Computed values

| Compound | Space group | Case | Theory | Average outward displacement of the defect's nearest neighbors [angstrom] | Largest atomic shift in the host crystal [angstrom] |
|---|---|---|---|---|---|
| Ca2LaCu4Si4 | Immm | neutral missing Cu atom (3-fold site), 33 atoms per supercell | r²SCAN | 0.108 | 0.165 |
| ScTiCu4Al2 | P4/mmm | neutral Sc-on-Cu antisite, 32 atoms per supercell | r²SCAN | 0.031 | 0.126 |
| La2IrRh3Ga4 | P-4m2 | neutral missing Rh atom (site 3 of 3), 30 atoms per supercell | r²SCAN | -0.272 | 0.284 |
| Mo6PtGa | Pm-3 | neutral Ga-on-Mo antisite, 32 atoms per supercell | r²SCAN | 0.019 | 0.058 |